Q: What does r2SCAN+rVV10 give for SnHfSiO6 (space group P2, no. 3) (remark: doubtful: it includes the strain energy of another functional's geometry)?
A: The ΔH_mix relative to SnSi2O6 (C222) and SnHf2O6 (C222) is -1.478 meV atom⁻¹.